{"compound": "WPt2Ni intermetallic", "space_group": "I4/mmm", "method": "PBEsol", "electrical resistivity at 300 K [μΩ·cm]": 22.2}